Simulation summary

## amorphous InGaZnO4 of low density (4.75 g/cm³), O atom (bonded to 1 In and 2 Ga; to 2 In and 2 Ga without the defect; 3.39 Å from the defect) at an O vacancy holding one H (charge -1; as H on metal; the missing O was bonded to 1 In, 1 Ga and 1 Zn; nearest metals In at 2.0 Å, Zn at 2.0 Å, Ga at 2.0 Å, Ga at 3.0 Å and Zn at 3.7 Å)
r²SCAN results
remark: not checked against measurements; a learned potential made the glass; it may ionize in a larger cell; metals trap two of the electrons, and in HSE06 such forms are almost never as stable as charge +1; without the cell's charged background, about 0.2 eV higher per unit of positive charge; with the core hole its sign may differ
initial-state ΔBE(O 1s) vs. the O mean in the defect-free film: 0.01 eV
initial-state O 1s core-level shift (CLS) from the same atom's binding energy in the pristine structure: -0.34 eV